When Na3LiS4 (space group P3m1) is calculated with HSE, the calculated largest energy gap near the Fermi level is 2.414 eV and the calculated gap between the highest occupied and lowest unoccupied levels is 2.414 eV.

We ran PBE+D3(BJ) on N substituting for C (site 5 of 8) in 24R-SiC (space group R3m) (4.17% N) (remark: doubtful) and found that its calculated largest energy gap near the Fermi level is 1.480 eV. As measured, undoped SiC (24R, R3m) has a band gap of 2.73 eV (8 K, exciton energy gap).

We ran HSE on a neutral Se vacancy (V_Se) in Cd2SSe (space group P3m1) (36 atoms/cell) and found that its calculated largest energy gap near the Fermi level is 2.208 eV and its calculated gap between the highest occupied and lowest unoccupied levels is 2.208 eV.

We ran GGA-PBEsol on HfO8TiZr2 (space group I-42m) and found that its calculated largest energy gap near the Fermi level is 3.402 eV and its calculated gap between the highest occupied and lowest unoccupied levels is 3.402 eV.